First-principles data

crystal, system, method, remark, free-energy change ΔG from reactants to products at 25 °C [kJ/mol]
the aqueous reaction HF + SiH(SiH3)2(OSiH3) → SiHF(SiH3)(OSiH3) + SiH4, "undissociated molecules at 1 mol/L in pure water, no explicit solvent", ωB97M-V/C-PCM//B3LYP-D4, checked against only a few measurements, -143.5
aqueous reaction H10N6Si4 (SMILES N1[SiH]2N[SiH]3N[SiH]1N[SiH](N2)N3) + H3PO4 → H13N6O4PSi4 (SMILES N[SiH]1N[SiH]2N[SiH](N1)N[SiH](OP(=O)(O)O)N2), "1 molar in pure water, molecules treated as undissociated, explicit solvent omitted", PBE0-D3(BJ)/SMD//B3LYP-D4, checked against only a few measurements, -140.5
the aqueous reaction SiF(OSiH3)3 + H2O2 → HF + Si(OOH)(OSiH3)3, "undissociated molecules at 1 mol/L in pure water, no explicit solvent", r2SCAN-D4/SMD//B3LYP-D4, checked against only a few measurements; the continuum hydrates HF too weakly, 57.7
the aqueous reaction H3PO4 + SiH(OSiH3)3 → P(O)(OH)2(OSiH(OSiH3)2) + SiH3(OH), "undissociated molecules at 1 mol/L in pure water, no explicit solvent", LC-ωPBE-D3(BJ)/SMD//B3LYP-D4, checked against only a few measurements, 11.6
transformation of H2O2 plus Ge(SiH3)3(SiH2OH) into H2O plus Ge(SiH3)3(OSiH2OH) under aqueous conditions, "1 molar in pure water, molecules treated as undissociated, explicit solvent omitted", LC-ωPBE-D3(BJ)/SMD//B3LYP-D4, checked against only a few measurements, -424.0
transformation of HF plus Si(OH)3(CH2OH) into CH3OH plus SiF(OH)3 under aqueous conditions, "1 molar in pure water, molecules treated as undissociated, explicit solvent omitted", r2SCAN-D4/SMD//B3LYP-D4, checked against only a few measurements; the continuum hydrates HF too weakly, -159.0
transformation of HF plus Si(OH)2(CH2SiH3)2 into SiH3(CH3) plus SiF(OH)2(CH2SiH3) under aqueous conditions, "1 molar in pure water, molecules treated as undissociated, explicit solvent omitted", DLPNO-CCSD(T)/CBS//B3LYP-D4 plus ωB97M-V/SMD solvation, checked against only a few measurements; the continuum hydrates HF too weakly, -136.2
conversion of H2O + Si(OH)3(OB(OH)2) to B(OH)3 + Si(OH)4 in water, "1 molar in pure water, molecules treated as undissociated, explicit solvent omitted", ωB97M-V/C-PCM//B3LYP-D4, checked against only a few measurements, -9.5
the aqueous reaction HF + Si(OH)(NHSiH3)3 → SiH3(NH2) + SiF(OH)(NHSiH3)2, "undissociated molecules at 1 mol/L in pure water, no explicit solvent", r2SCAN-D4/SMD//B3LYP-D4, checked against only a few measurements; the continuum hydrates HF too weakly, -79.8
transformation of H2O2 plus GeH(OH)(SiH3)2 into H2O plus Ge(OH)2(SiH3)2 under aqueous conditions, "1 molar in pure water, molecules treated as undissociated, explicit solvent omitted", ωB97M-V/C-PCM//B3LYP-D4, checked against only a few measurements, -368.2
transformation of CH3C(O)OOH plus Si(GeH3)2(SiH3)(SiH2OH) into CH3COOH plus Si(GeH3)2(SiH3)(OSiH2OH) under aqueous conditions, "1 molar in pure water, molecules treated as undissociated, explicit solvent omitted", LC-ωPBE-D3(BJ)/SMD//B3LYP-D4, checked against only a few measurements, -494.2
reaction H2O2 + In(OH)2(NHIn(OH)2(H2O))(H2O) → In(OH)2(OOH)(H2O) + In(OH)2(NH2)(H2O) in water, "1 molar in pure water, molecules treated as undissociated, explicit solvent omitted", r2SCAN-D4/SMD//B3LYP-D4, checked against only a few measurements, 5.8